{"formula": "amorphous In-Ga-Zn oxide (In:Ga:Zn = 2:1:2)", "case": "In atom (bonded to 4 O; 3.49 Å from the defect) at an O vacancy (charge 0; the missing O was bonded to 1 In, 1 Ga and 1 Zn; nearest metals Ga at 1.6 Å, Zn at 1.6 Å, In at 2.0 Å, In at 3.5 Å and Ga at 3.6 Å)", "xc": "HSE06 on r2SCAN geometries", "remark": "such values missed their lab check, which had only other elements; a learned potential made the glass", "quadrupole coupling C_Q of ¹¹⁵In [MHz]": 340}
{"formula": "loss of one H atom from adsorbed CHNH2 to the Al/Rh-terminated RhAl(110) surface, leaving CNH2* and H*", "xc": "optB88-vdW//rev-vdW-DF2", "remark": "the same calculation in rev-vdW-DF2 missed its lab check", "activation barrier from the adsorbed reactant [eV]": 0.79}